Task: estimate the DFT (r2SCAN) result for a Ga atom (with a share of the trapped electrons; neighbours O at 1.94, 1.95 and 1.97 Å; nearest metal Zn at 2.44 Å; 1.47 Å from the defect) at an O vacancy holding one H (charge -1; as H on metal; the missing O was bonded to 3 In and 1 Ga; nearest metals Ga at 1.5 Å, Zn at 1.9 Å, Ga at 2.2 Å, Zn at 3.2 Å and Ga at 3.3 Å) in InGaZnO4 in the amorphous state (remark: such values missed their lab check; a learned potential made the glass; metals trap two of the electrons, and in HSE06 such forms are almost never as stable as charge +1; the sign means little, as η is near 1).
Answer: ⁷¹Ga quadrupolar coupling constant C_Q 15.6 MHz and η_Q 0.88